[DD-RSH-CAM] Ga3AlP4 (space group P-43m), Pd on Al's site, an ordered alloy: distance from the Pd atom to its nearest neighbour, P (charge -3) = 2.32 Å, displacement of the Pd atom from the lattice site (charge -3) = 0.01 Å
[r²SCAN] GaAl3P4 (space group P-43m), Pd on Ga's site, an ordered alloy (remark: this charge state isn't settled): distance from the Pd atom to its nearest neighbour, P (charge +1) = 2.34 Å, displacement of the Pd atom from the lattice site (charge +1) = 0.19 Å, distance from the Pd atom to its nearest neighbour, P (charge 0) = 2.39 Å, displacement of the Pd atom from the lattice site (charge 0) = 0.01 Å, distance from the Pd atom to its nearest neighbour, P (charge -1) = 2.38 Å, displacement of the Pd atom from the lattice site (charge -1) = 0.12 Å